{"compound": "wurtzite GaN", "space_group": "P6_3mc, No. 186", "system": "technetium incorporated on the gallium sublattice, net spin 1 μB at charge +1 and 0 μB at charge 0", "method": "HISS", "remark": "from an extrapolated curve; such barriers missed their lab check, and real ones can be far lower", "classical hole-capture energy barrier from the crossing of the configuration-coordinate curves, initial charge 0 [eV]": 1.77}
{"compound": "m-hafnium(IV) oxide", "system": "Sr_Hf, total spin moment of 1 μB in the +1 charge state and 0 μB in the 0 charge state, with a metastable structure in the 0 charge state", "method": "DD-r2SCAN", "remark": "the host also self-traps holes; from an extrapolated curve; such barriers missed their lab check, and real ones can be far lower", "classical hole-capture energy barrier from the crossing of the configuration-coordinate curves, initial charge 0 [eV]": 0.01, "Marcus barrier height for hole trapping at the defect with charge 0 [eV]": 0.01}